According to DFT-r2SCAN, Co6LaGe4 (P-6m2) has a plasma frequency of 1.28 eV, a root-mean-square Fermi velocity of 1.38 ×10⁵ m/s, a bulk resistivity × electron mean free path of 45.4 ×10⁻¹⁶ Ω m², a smallest intraband plasma frequency of 1.19 eV, a largest intraband plasma frequency of 1.45 eV and a resistivity × MFP along the best axis of 40.2 ×10⁻¹⁶ Ω m².